DFT results

DFT (r2SCAN) run on m-HfO2, lead incorporated on the hafnium sublattice (Pb_Hf), in its lowest form at each charge (remark: not checked against measurements) finished: defect relaxation volume for q = 0 = 4.7 Å³, strain derivative of the formation energy in charge state 0 under tensile biaxial strain in the (001) plane = -74 meV/%, formation energy change per unit tensile strain under [100] uniaxial stress, defect charge 0 = -22 meV/%
DFT (r2SCAN) run on 3C-SiC, gallium interstitial defect (Ga_i), in the lowest form on its migration path (remark: a rival form or path lies close; not checked against measurements) finished: relaxation volume for q = +3, EF at the VBM = 12.8 Å³, ΔV_rel (q = +3, EF = EC) = 11.5 Å³
DD-r2SCAN run on C [Fd-3m], O on C's site next to O on C's site, in its lowest form at each charge finished: relaxation volume for q = +2, EF at the VBM = 2.7 Å³, ΔV_rel (q = +2, EF = EC) = 4.4 Å³, slope of defect formation energy vs. (001) biaxial tensile strain, charge state +2, Fermi level at VBM = -141 meV/%, rate of change of the formation energy with uniaxial-stress tensile strain along [110], q = +2, Fermi energy at the valence band edge, lowest value over orientations = -170 meV/%, max ∂E_form/∂ε for [110] uniaxial stress, tension positive, maximum taken over orientations, charge state q = +2, εF = VBM = 30 meV/%
DFT (r2SCAN) run on InGaZnO4 [P2/m], nitrogen–tin complex (N_O–Sn_In), with its cations ordered, in its lowest form at each charge (remark: not checked against measurements) finished: defect relaxation volume for q = 0 = -0.1 Å³, strain derivative of the formation energy in charge state 0 under tensile biaxial strain in the (001) plane = 42 meV/%, formation energy change per unit tensile strain under [100] uniaxial stress, defect charge 0 = 15 meV/%
DFT (r2SCAN) run on α-Al2O3 [R-3c], hydrogen interstitial defect (H_i), in its lowest form at each charge (remark: not checked against measurements) finished: relaxation volume for q = -1, EF at the VBM = 5.3 Å³, ΔV_rel (q = -1, EF = EC) = -2.7 Å³, slope of defect formation energy vs. (001) biaxial tensile strain, charge state -1, Fermi level at VBM = -362 meV/%, strain derivative of the defect formation energy under uniaxial tension along [100], charge state -1, Fermi level at the VBM = -128 meV/%
DFT (r2SCAN) run on GaN, tungsten interstitial defect (W_i), in the lowest form on its migration path (remark: a rival form or path lies close; not checked against measurements) finished: relaxation volume for q = +2, EF at the VBM = 23.5 Å³, ΔV_rel (q = +2, EF = EC) = 35.0 Å³
hybrid DFT (HSE06) run on Si, helium interstitial defect (He_i), in the lowest form on its migration path (remark: the same calculation in r2SCAN missed its lab check) finished: defect relaxation volume for q = 0 = 4.2 Å³